Simulation summary

According to WC, V$_2$Co$_2$SiGe (space group P$\bar{4}$m2) (remark: doubtful: it includes the strain energy of another functional's geometry) has an energy of mixing from VCoSi and VCoGe in the F-43m structure of 0.692 meV/atom.